First-principles data

## Ta3WS6 in R3, uniaxial strain ε = +2.4% along [11-20]
HSE results
density of states within about 0.2 eV of the Fermi level: 0.363 states/eV per atom

## Zr3MnPd4 in P4/mmm, at the lattice parameters of Ti3MnPd4
MS-PBEl results
density of states within about 0.2 eV of the Fermi level: 0.520 states/eV per atom

## hexagonal WSi2 in P6222, +2% uniaxial strain along [0001], other dimensions held
r²SCAN results
median energy of the optical transitions: 3.333 eV
energy relative to the unstrained cell: 6.910 meV/atom
uniaxial stress, positive in tension: 8.095 GPa

## Ta6PtAl in Pm-3, on the lattice of V6PtAl
r²SCAN results
Poisson's ratio (Hill average): 0.345
longitudinal speed of sound in a polycrystal: 6.070 km/s
transverse speed of sound in a polycrystal: 2.951 km/s
elastic Debye temperature: 413.0 K

## Ir5NiCu4 in P3m1
optB88-vdW results
density of states within about 0.2 eV of the Fermi level: 1.074 states/eV per atom

## Au6NiBi in P4/mmm, at the lattice parameters of Pd6NiBi
HSE results
computed band gap: 0.00 eV

## ZrSn2 in I41/amd
PET-OMat-S (machine-learned potential) results
volume: 23.8 Å³ per atom

## Pt2PdCo3 in P3m1
HSE12 results
magnetic moment: 1.29 μB per atom

## Ti2Ag5 in I4/mmm
EAM (force field) results
bulk modulus: 98 GPa

## NiCu7 in I4/mmm
LAK results
density of states within about 0.2 eV of the Fermi level: 0.361 states/eV per atom

## ZrHfN2 in P3m1
PET-OMat-S (machine-learned potential) results
elastic constant C44: 164.2 GPa
Poisson's ratio (Hill average): 0.268
longitudinal speed of sound in a polycrystal: 6.362 km/s
transverse speed of sound in a polycrystal: 3.582 km/s
elastic Debye temperature: 519.6 K

## ScNbMnFe in P-43m
MACE-MPA-0 (machine-learned potential) results
formation energy: -0.09 eV per atom

## C7H3ClN2O2 in P-1
GW (G0W0 from HSE06) results
computed band gap: 6.07 eV

## hafnium silicate in F-43m, uniaxial strain ε = -2.4% along [110]
evGW0@r2SCAN results
computed smallest direct gap: 7.382 eV

## Ti2CoPd2Si4 in P-3m1
HISS results
computed band gap: 0.00 eV

## Ni2ZrSnO6 in R3, in the ferromagnetic phase
sX-LDA results
computed band gap: 4.92 eV